Simulation summary

bare α-Al₂O₃ (0001) substrate, surface Al atom (bonded to 6 O; 0.7 Å below the adsorbate-free surface's top heavy atom) beside reacted SF4 (split into F3S (on O) and F (on Al)), surface coverage 0.73 nm⁻²; r²SCAN ΔSCF on r²SCAN+rVV10 geometries (remark: its lab check passed, but had no case like this; its calibration, in a metal, may not carry over; other products may be lower); Al 2p3/2 core-level binding energy (CLBE, from the surface's pre-adsorption vacuum level, aligned to one measured peak) 78.52 eV
AlN(0001) with 75% F coverage relative to the top-layer Al sites, surface Al atom (bonded to 3 N; 1.8 Å below the adsorbate-free surface's top heavy atom; one of 2 alike) beside intact adsorbed aniline, surface coverage 1.00 nm⁻²; r²SCAN ΔSCF on r²SCAN+rVV10 geometries (remark: its lab check passed, but had no case like this; the slab has an unscreened polarization field; the slab's own field lowers the top's lines by roughly 0.55 eV against the substrate's; its calibration, in a metal, may not carry over; a bond of the surface opens); Al 2p3/2 core-level binding energy (CLBE, from the surface's pre-adsorption vacuum level, aligned to one measured peak) 80.60 eV
fluorine-passivated Si(111) surface with one F per outermost Si atom, Al atom (in C2H6AlCl; bonded to 2 C and Cl, and to F of the surface) of reacted AlMe2Cl (turned into C2H6AlClF (with F from the slab, on Si)), surface coverage 0.87 nm⁻²; r²SCAN ΔSCF on r²SCAN+rVV10 geometries (remark: its lab check passed, but had no case like this; an idealized termination; its calibration, in a metal, may not carry over; other products may be lower); Al 2p3/2 core-level binding energy (CLBE, from the surface's pre-adsorption vacuum level, aligned to one measured peak) 79.61 eV
clean Al(111), surface Al atom (bonded to 2 Al, and to O and C of the adsorbate; 1.1 Å above the adsorbate-free surface's top heavy atom) beside the adsorbed product of the step OMe* → O* + CH3* (earlier: OMe is adsorbed alone), surface coverage 0.91 nm⁻²; r²SCAN ΔSCF on r²SCAN+rVV10 geometries (remark: its lab check passed, but had no case like this; the product may have lower forms); binding energy of the Al 2p3/2 photoemission line (zero at the Fermi level, calibrated using one measured line) 73.01 eV; ΔBE(Al 2p3/2) vs. the substrate peak 0.36 eV; initial-state component of the Al 2p3/2 binding energy shift with respect to the substrate line -0.02 eV; ΔBE_final(Al 2p3/2) vs. substrate peak 0.38 eV
pristine (001) facet of m-HfO₂, Al atom (bonded to 3 C, and to O of the surface) of intact adsorbed AlMe3, surface coverage 0.95 nm⁻²; PBEsol ΔSCF on r²SCAN+rVV10 geometries (remark: its lab check passed, but had no case like this; the surface is metastable, as it has a lower form; its calibration, in a metal, may not carry over; at best metastable, as a reacted form is lower); Al 2p3/2 core-level binding energy (CLBE, from the surface's pre-adsorption vacuum level, aligned to one measured peak) 78.10 eV
hydroxylated α-cristobalite SiO₂(101) (single silanols, 4.9 OH/nm²), Al atom (in C2H6Al; bonded to H and C, and to 2 O of the surface) of the adsorbed product of the step O-AlEt2* → O-AlHEt* + CH2=CH2 (earlier: AlEt3 monomer binds at O-H and loses Et as C2H6), surface coverage 0.61 nm⁻²; r²SCAN ΔSCF on r²SCAN+rVV10 geometries (remark: its lab check passed, but had no case like this; its calibration, in a metal, may not carry over; the product may have lower forms); Al 2p3/2 core-level binding energy (CLBE, from the surface's pre-adsorption vacuum level, aligned to one measured peak) 79.20 eV
Ge(100)-(2×1):H with H–Ge–Ge–H dimers, Al atom (in C4H10AlO; bonded to O and C, and to Ge of the surface) of the adsorbed product of the step Ge-H* + AlMe2(OiPr) → Ge-AlMe(OiPr)* + CH4, surface coverage 0.78 nm⁻²; HSE06 ΔSCF on r²SCAN+rVV10 geometries (remark: its lab check passed, but had no case like this; its calibration, in a metal, may not carry over; the product may have lower forms); Al 2p3/2 core-level binding energy (CLBE, from the surface's pre-adsorption vacuum level, aligned to one measured peak) 78.13 eV
ZrO₂(1̄11) (monoclinic, hydroxylated, bridging OH at 4.5 nm⁻²), Al atom (in CH3AlCl; bonded to C and Cl, and to 2 O of the surface) of the adsorbed product of the step O-H* + AlMe2Cl → O-AlMeCl* + CH4, surface coverage 0.75 nm⁻²; r²SCAN ΔSCF on r²SCAN+rVV10 geometries (remark: its lab check passed, but had no case like this; its calibration, in a metal, may not carry over; the product may have lower forms); Al 2p3/2 core-level binding energy (CLBE, from the surface's pre-adsorption vacuum level, aligned to one measured peak) 78.04 eV